Rh6Ni5Pt3 (space group Amm2) by r2SCAN meta-GGA (remark: doubtful) → mixing enthalpy with respect to I4/mmm Rh3Ni4 and I4/mmm Rh3Pt4 -44.61 meV atom⁻¹